Simulation summary

## Cd3 Hg1 S4 (P$\bar{4}$3m, No. 215)
r2SCAN meta-GGA results
electronic part of the relative permittivity at the r²SCAN level: 6.26

## In2 O6 Sn1 Zn1 (Ibca, No. 73)
r2SCAN meta-GGA results
electronic part of the relative permittivity at the r²SCAN level: 4.24

## Al1 Ga1 Se3 (Cc, No. 9)
r2SCAN meta-GGA results
electronic part of the relative permittivity at the r²SCAN level: 6.29

## Mg2 O8 Ti3 (P6$_3$mc, No. 186)
r2SCAN meta-GGA results
electronic part of the relative permittivity at the r²SCAN level: 4.57

## Al6 Mg1 O10 (Cm, No. 8)
r2SCAN meta-GGA results
electronic part of the relative permittivity at the r²SCAN level: 2.95

## monoclinic K$_3$YF$_6$
r2SCAN meta-GGA results
electronic part of the relative permittivity at the r²SCAN level: 1.95

## S1 Se1 Sr2 (R$\bar{3}$m, No. 166)
r2SCAN meta-GGA results
electronic part of the relative permittivity at the r²SCAN level: 4.49

## Ga2 Mo1 O6 (P4$_2$/mnm, No. 136)
r2SCAN meta-GGA results
electronic part of the relative permittivity at the r²SCAN level: 5.99

## O5 Sc2 Te1 (P2$_1$/c, No. 14)
r2SCAN meta-GGA results
electronic part of the relative permittivity at the r²SCAN level: 4.06

## As3 In5 Se3 (Pmm2, No. 25)
r2SCAN meta-GGA results
electronic part of the relative permittivity at the r²SCAN level: 9.13

## KGe3As3 (Pnma)
r2SCAN meta-GGA results
electronic part of the relative permittivity at the r²SCAN level: 9.10

## Bi1 In1 O3 (Pna2$_1$, No. 33)
r2SCAN meta-GGA results
electronic part of the relative permittivity at the r²SCAN level: 5.44

## Ga3 N5 Sr3 (P$\bar{1}$, No. 2)
r2SCAN meta-GGA results
electronic part of the relative permittivity at the r²SCAN level: 5.64

## Ba2 N3 Ta1 (C2/c, No. 15)
r2SCAN meta-GGA results
electronic part of the relative permittivity at the r²SCAN level: 5.68

## B1 H1 O9 P2 Rb1 Sc1 (P$\bar{1}$, No. 2)
r2SCAN meta-GGA results
electronic part of the relative permittivity at the r²SCAN level: 2.66

## BeAl2O4 (Pnma)
r2SCAN meta-GGA results
electronic part of the relative permittivity at the r²SCAN level: 2.99

## La(HCO$_2$)$_3$ (R3m, No. 160)
r2SCAN meta-GGA results
electronic part of the relative permittivity at the r²SCAN level: 2.91

## S1 Se4 Zn5 (I$\bar{4}$m2, No. 119)
r2SCAN meta-GGA results
electronic part of the relative permittivity at the r²SCAN level: 6.21

## langasite-type La$_3$Ga$_5$SnO$_{14}$
r2SCAN meta-GGA results
electronic part of the relative permittivity at the r²SCAN level: 3.80

## In2 S2 Te1 (I4$_1$md, No. 109)
r2SCAN meta-GGA results
electronic part of the relative permittivity at the r²SCAN level: 5.52

## MgGeTeO6 (P-31c)
r2SCAN meta-GGA results
electronic part of the relative permittivity at the r²SCAN level: 3.42

## La1 P6 Si2 (Cmc2$_1$, No. 36)
r2SCAN meta-GGA results
electronic part of the relative permittivity at the r²SCAN level: 11.03

## Li2 O7 W2 (P$\bar{1}$, No. 2)
r2SCAN meta-GGA results
electronic part of the relative permittivity at the r²SCAN level: 3.48

## Ag2 O9 Ti4 (C2/m, No. 12)
r2SCAN meta-GGA results
electronic part of the relative permittivity at the r²SCAN level: 5.36